Calculated properties

N on O's site with added H near the interface of amorphous Al2O3 on β-Ga2O3(-201), 1.1 Å inside β-phase Ga2O3 from interface #1
functional: hybrid DFT (HSE06)
remark: one site in one model; the passivant doesn't stay bonded at the defect
net magnetic moment (spin only) in charge state +2: 0.00 Bohr magnetons

MgF2 (bulk) (P42/mnm), etch reaction MgF2(s) + Hacnac(g) → MgF(acnac)(g) + HF(g) (acnac = 4-iminopent-2-en-2-olate)
functional: rev-vdW-DF2//r2SCAN+rVV10
remark: only r2SCAN+rVV10 has a lab check's verdict
ΔE_rxn per atom removed (overall reaction): 3.29 eV

amorphous multicomponent oxide with In, Ga and Zn cations in a mole ratio of 4:1:1, In atom (bonded to 6 O; 2.64 Å from the defect) at interstitial H (charge +1; as a hydroxyl; nearest metals Zn at 2.5 Å, In at 2.6 Å, In at 2.6 Å, In at 3.3 Å and Zn at 3.4 Å)
functional: LAK on r2SCAN geometries
remark: such values missed their lab check, which had only other elements; a learned potential made the glass
indium-115 quadrupolar coupling C_Q: -235 MHz

OSG (SiCOH) with one methyl group per three Si atoms (modeled as Si30C10O55H30), reaction Si-CH3 + H2S → Si-SH + CH4 of one molecule with one Si-CH3 bond, single typical site: bond length 1.84 Å, Si under attack with 3 O and 1 C neighbors, departing C with 3 H and 1 Si neighbors and angles to the bond of 107°, 113° and 114°
functional: r2SCAN+rVV10
remark: this method missed its lab check on reaction energies; the glass is a bond-switching model
reaction energy (relative to the gas-phase molecule and pristine glass, by-product in the gas phase, negative if exothermic): -0.61 eV

NaCl-type AlN with 4.17% Be and 4.17% Ge substitution on the cation sublattice, no applied stress, one SQS realization with cell contents Al44Be2Ge2N48
functional: DFT (r2SCAN)
remark: not checked against measurements
a lattice parameter: 4.040 Å

diamond (Fd-3m) with N_C defects at a concentration of 5.5×10²¹ cm⁻³ (site fraction 3.12%), periodically repeated neutral impurity with 3m point symmetry, at the pure host's r2SCAN lattice constants, SOC not included
functional: DFT (r2SCAN)
remark: not checked against measurements
supercell magnetic moment per dopant atom: 1 Bohr magnetons
magnetic moment of the nitrogen atom: 0.18 Bohr magnetons
magnetic moment on the ligands of N: 0.41 Bohr magnetons

aqueous-phase oxidation of the silicon–germanium bond in SiH(OH)2-GeH3 (a model cluster for SiGe) using H2O2 as the oxidant along with HF, extra explicit H2O: 3, etchant: 1 M and preassociated, oxidation: multistep
functional: ωB97M-V/C-PCM//B3LYP-D4
remark: this method missed its lab check
ΔG(separated reactants → product complex) at 25 °C: -465.2 kJ mol⁻¹

clean (110) facet of InAs, etch step PF3(g) → F (on 1 In) + PF2 (on 1 As) (PF3 breaking its P-F bond), simulation cell of 1.57 nm²
functional: HSE06-D3(BJ)//r2SCAN+rVV10
remark: not checked against measurements; the saddle may be that of another motion
forward barrier from the adsorbed state: 0.74 eV
ΔE‡ measured from the separated reactants: 0.26 eV
Ea (reverse): 0.18 eV
largest energy rise from any state to a later one on the reaction profile (overall barrier): 0.74 eV

Cl2/θ-TaN(0001) with a full monolayer of NH on the next-layer N positions, coverage 1.12 per nm², reacted: split into 2 × Cl (unbound), 1 Cl-Cl bond opened
functional: r2SCAN+rVV10
remark: not checked against measurements; an idealized termination; other products may be lower
reactive adsorption energy from the gas (negative if exothermic): -1.47 eV

GaAs (F-43m), Al substituting for Ga at the As core of a 30° Shockley partial, Burgers vector 1/6⟨112⟩, line along ⟨110⟩, glide plane (111), core structure: glide set, with its core atoms paired along the line, one defect per 16.0 Å of line
functional: DFT (r2SCAN)
nearest-neighbor distance of Al in bulk, q = 0: 2.45 Å
net charge on the aluminum atom from Löwdin population analysis, for the bulk defect with total charge 0: 0.36 e
V_rel in bulk (charge state 0): 0.3 Å³

pristine RuAl (110) facet, surface Ru atom (bonded to 6 Al and 4 Ru, and to N of the adsorbate; 0.1 Å above the adsorbate-free surface's top heavy atom) beside intact adsorbed EtNH2, coverage 1.00 × 10¹⁴ cm⁻²
functional: r2SCAN on r2SCAN+rVV10 geometries
ground-state Bader charge of Ru: -1.50 e
atoms-in-molecules (AIM) charge on Ru with the core vacancy present and its charge counted: -1.37 e

ordered Ga0.875Al0.125As (F-43m), substitutional Na impurity at the Ga site (Na_Ga), ordered alloy, 24g Wyckoff site, 4-fold As coordination, average bond length 2.46 Å
functional: hybrid DFT (HSE06)
Na–As nearest-neighbour bond length for charge 0: 2.69 Å
sodium displacement from the lattice site in the 0 charge state: 0.51 Å
Na–As nearest-neighbour bond length for charge -1: 2.65 Å
sodium displacement from the lattice site in the -1 charge state: 0.44 Å
Na–As nearest-neighbour bond length for charge -2: 2.59 Å
sodium displacement from the lattice site in the -2 charge state: 0.06 Å

zinc-blende GaP (F-43m), substitutional Pt impurity at the Ga site (Pt_Ga), spin magnetic moments of 0 and 1 μB in charge states -1 and -2, respectively
functional: HISS
remark: the spin is unsure; a lower electronic state was found; such values missed their lab check
emission FWHM at 0 K for electron capture in charge state -1: 0.13 eV

second TS in the cleavage of the Si-N bond of Si(NH2)(OH)2-NH2 by OH⁻ with N(CH3)4⁺ in water (cluster model of Si₃N₄), 3 further explicit waters, etchant at 1 mol/L, its parts already together, associative path; at this point: H transfer
functional: B3LYP-D4/C-PCM
distance between the central Si and the leaving N: 1.752 Å
absolute value of the imaginary frequency: 829 cm^-1

diamond-cubic Ge (Fd-3m), Fe on Ge's site, at the measured lattice, charge -2, spin 2, about D2d symmetry, nucleus: Fe with 4 Ge at 2.40 Å, part of the defect and with the most spin
functional: PBEsol on HSE06 geometries
remark: another electronic state than HSE06's
Voronoi spin population of the atom: 3.043 electrons

β-Ga2O3 (space group C2/m) doped with 1.6×10²¹ cm⁻³ Ta (4.17% substitution on the Ga sublattice), periodic array of neutral dopants, site beside 6 O, at the undoped r2SCAN lattice, site symmetry m
functional: DFT (r2SCAN)
remark: not checked against measurements
SOC-induced change in EF − E_CBM (undoped host, rigid-band approximation, same electron concentration): 0.000 eV

a-InGaZnO4 with OH coverage of 6.9 nm⁻², surface In atom (bonded to 4 O; 4.3 Å below the adsorbate-free surface's top heavy atom) beside the adsorbed product of the step O-H* + O-AlMe(OiPr)* → (O)2Al(OiPr)* + CH4 (earlier: AlMe2(OiPr) monomer binds at O-H and loses Me as CH4), coverage 0.86 × 10¹⁴ cm⁻²
functional: r2SCAN+rVV10
remark: one small patch, and a learned potential made the glass; the surface is metastable, as it has a lower form; the product may have lower forms
shortest In–O bond length: 2.02 Å
longest In–O bond length: 2.12 Å

C on Si's site with added H near the interface of nitrided SiO2 on the polar faces of 4H-SiC, Si-face 4H-SiC(0001)/nitrided SiO2 interface 1, 0.7 Å on the 4H-SiC side
functional: hybrid DFT (HSE06)
remark: one site in one model; shallow levels aren't counted; the passivant doesn't stay bonded at the defect
equilibrium defect charge at EF − EV = 0, referenced to the 4H-SiC valence band: 1 e
stable defect charge in the n-type limit (EF = E_CBM) of 4H-SiC: -1 e

ordered Hf0.5Zr0.5O2 (Pc), substitutional Ga impurity at the Hf site paired with a substitutional Ti impurity at the Hf site (Ga_Hf–Ti_Hf), chemically ordered alloy, most stable configuration at every charge state
functional: DFT (r2SCAN)
remark: the pair may not be bound; the supercell may bias an open shell's anisotropy; not checked against measurements
dΔE_f/dε for (001) in-plane biaxial strain (positive in tension), q = -2, εF = 0 at the VBM: 2 meV/%
formation energy strain slope, uniaxial tension ∥ [100], q = -2, EF − E_VBM = 0: 15 meV/%

aqueous conversion of [WO3(C2H4NO2)(C2H5NO2)]⁻ (distorted octahedral, singlet, ligand bound by 1 amine N and 2 carboxyl O, protonated at amine N) to [WO2(C2H4NO2)2(OH)]⁻ (octahedral, singlet, ligand bound by 2 amine N and 1 carboxyl O), balanced by liquid water; ligand, in any protonation state: glycinate
functional: ωB97M-V/SMD//B3LYP-D4 with no outer waters
remark: not checked against measurements
ΔG⦵ at 25 °C: 15.1 kJ mol⁻¹

w-AlN, substitutional B impurity at the Al site paired with a N monovacancy (B_Al–V_N), total spin moment of 1 μB in the -2 charge state and 0 μB in the -3 charge state, with a metastable structure in the -2 charge state
functional: DD-r2SCAN
remark: it has rearranged away from the named sites; one charge is never the lowest (negative U); the same atoms are lower as another defect; such values missed their lab check
Franck–Condon shift dFC in charge state -2, from the geometry of charge state -3: 0.96 eV
HR factor, q = -2, starting at the q = -3 geometry: 20
effective mode energy in charge state -2, one-dimensional -2/-3 configuration coordinate: 42 meV
Franck–Condon shift dFC in charge state -3, from the geometry of charge state -2: 0.97 eV
HR factor, q = -3, starting at the q = -2 geometry: 19
effective mode energy in charge state -3, one-dimensional -2/-3 configuration coordinate: 45 meV

gaseous Mg(CF3)2, name: bis(trifluoromethyl)magnesium
functional: ωB97M-V//ωB97X-D3(BJ)
remark: not checked against measurements; probably too low, as the hole spreads too widely
vertical ionization energy: 10.66 eV

additional H atom in a-Ru70Ta30, in one cell, at the most stable site, with nearby atoms Ru 1.87, Ru 2.07, Ru 2.08, Ru 2.09, Ta 2.23, Ta 2.68 Å away, without zero-point energy
functional: RPBE on rescaled r2SCAN geometries
remark: the same calculation in r2SCAN missed its lab check on diffusion barriers; a learned potential made the glass
lowest site solution energy per atom referenced to gaseous H2: -0.12 eV

single Ag adatom at a triangular-microfacet step edge (B step) on the (0001) face of Zn
functional: r2SCAN+rVV10
energy at the lower step edge relative to the terrace: -0.922 eV